formula & space group & case & functional & remark & result \\
\hline
BaCuAs$_{2}$ & Cmcm, orthorhombic & - & GGA-PBEsol & - & lowest zone-center optical phonon frequency (negative if imaginary) 73.18 1/cm \\
CoPtSi4 & P4/mmm & at 6 GPa & GGA-PBEsol & - & electron-phonon resistivity at 300 K 13.3 uOhm cm \\
CaYB$_{2}$O$_{6}$ & R$\bar{3}$, rhombohedral & at the lattice parameters of BaYB$_{2}$O$_{6}$ & MACE-MPA-0 (machine-learned potential) & without LO-TO splitting & highest Γ-point phonon frequency 1001 1/cm \\
Tl$_{2}$Ti$_{2}$O$_{7}$ & C2/m, monoclinic & - & PBEsol+DMFT & - & calculated VBM–CBM gap 3.33 eV \\
CuAl7 & Fmmm & - & r²SCAN & - & electron-phonon resistivity at 300 K 4.7 uOhm cm \\
Hf3S2Se2Te2 & P3m1 & - & rVV10 & - & average DOS within approximately ±0.2 eV of the Fermi level 0.233 states/eV per atom; polycrystalline shear modulus in the Voigt-Reuss-Hill approximation 20.50 GPa; Young's modulus (Voigt–Reuss–Hill average) 51.00 GPa; elastic stiffness coefficient c$_{11}$ 96.76 GPa; elastic stiffness coefficient c$_{12}$ 19.67 GPa; elastic stiffness coefficient c$_{13}$ 12.61 GPa \\
SnB$_{2}$O$_{3}$H$_{2}$ & P31m, trigonal & - & SCAN+rVV10 & - & cell volume per atom 9.6 Å3/atom \\
Ba$_{2}$ZrTiN$_{4}$ & P4mm, tetragonal & (001)-plane biaxial strain: +2.4%, cell clamped out of plane & LDA & - & E$_{strained}$ − E$_{unstrained}$ 17.76 meV per atom; average in-plane stress (tensile positive) 6.905 GPa \\
Sc2Ni2Ge & Immm & +2% biaxial strain in the (010) plane & PET-OMAD-S (machine-learned potential) & without LO-TO splitting & highest Γ-point phonon frequency 270 1/cm \\
SrLa$_{2}$PbO$_{6}$ & R$\bar{3}$, rhombohedral & at the lattice parameters of SrLa$_{2}$SnO$_{6}$ & PBEsol0 & - & calculated minimum direct energy gap 5.611 eV \\
zinc tin antimonide & I$\bar{4}$2d, tetragonal & (110) in-plane biaxial strain of -0.75% & r²SCAN & - & cell volume per atom 31.2 Å3/atom \\
TiGeO$_{4}$ & I$\bar{4}$m2, tetragonal & (110) in-plane biaxial strain of -3.6% & HSE & - & calculated minimum direct energy gap 4.237 eV; E$_{strained}$ − E$_{unstrained}$ 26.24 meV per atom; average in-plane stress (tensile positive) -10.93 GPa \\
InGaSTe$_{2}$ & Cc, monoclinic & - & GGA-PBEsol & - & ΔH$_{f}$ -0.36 eV atom⁻¹ \\
Mg$_{2}$Y$_{6}$Ga$_{3}$Si & I4mm, tetragonal & - & r2SCAN+D3(BJ)-ATM & - & ΔH$_{f}$ -0.48 eV atom⁻¹ \\
BaEu$_{4}$La & P4/mmm, tetragonal & - & GGA-PBEsol & - & calculated VBM–CBM gap 0.00 eV \\
MoAl & Pmma & - & GGA-PBEsol & - & lowest zone-center optical phonon frequency (negative if imaginary) 46.79 1/cm \\